tetragonal RhMgSr₂O₆ (I4/m, no. 87)
functional: DFT (PBEsol)
remark: not the ground state; doubtful
frequency of the lowest Γ-point optical mode (negative values denote imaginary frequencies): 38.47 cm^-1

rhombohedral V₃PO₇ (R3m, no. 160)
functional: DFT (PBEsol)
frequency of the lowest Γ-point optical mode (negative values denote imaginary frequencies): -80.72 cm^-1

hexagonal PtY₂As₂ (P6₃mc, no. 186)
functional: PET-OMAD-S (machine-learned potential)
frequency of the lowest Γ-point optical mode (negative values denote imaginary frequencies): 40.39 cm^-1

Au5Zn2 (C2/c)
functional: DFT (PBEsol)
frequency of the lowest Γ-point optical mode (negative values denote imaginary frequencies): 34.29 cm^-1

tetragonal ZnIr₃Ru₂ (P4/mmm, no. 123)
functional: PET-OMAD-S (machine-learned potential)
frequency of the lowest Γ-point optical mode (negative values denote imaginary frequencies): 77.53 cm^-1

trigonal SnSi₃C₂Ge₂ (P3m1, no. 156)
functional: MACE-MPA-0 (machine-learned potential)
frequency of the lowest Γ-point optical mode (negative values denote imaginary frequencies): 59.32 cm^-1

triclinic Ga₂Au₈Sc (P1̄, no. 2)
functional: MACE-MPA-0 (machine-learned potential)
frequency of the lowest Γ-point optical mode (negative values denote imaginary frequencies): 34.76 cm^-1

tetragonal Co₂ZrY (P4/mmm, no. 123)
functional: PET-OMat-S (machine-learned potential)
frequency of the lowest Γ-point optical mode (negative values denote imaginary frequencies): 87.23 cm^-1

rhombohedral AlZn₂Ca₄ (R3̄m, no. 166)
functional: DFT (LDA)
frequency of the lowest Γ-point optical mode (negative values denote imaginary frequencies): 85.89 cm^-1

monoclinic BiScO₄ (P2/c, no. 13)
functional: DFT (PBEsol)
frequency of the lowest Γ-point optical mode (negative values denote imaginary frequencies): 111.4 cm^-1

MgAg2Cu (Fm-3m)
functional: DFT (PBEsol)
frequency of the lowest Γ-point optical mode (negative values denote imaginary frequencies): 110.7 cm^-1

rhombohedral TaSe₂H (R3m, no. 160)
functional: rev-vdW-DF2
frequency of the lowest Γ-point optical mode (negative values denote imaginary frequencies): 152.6 cm^-1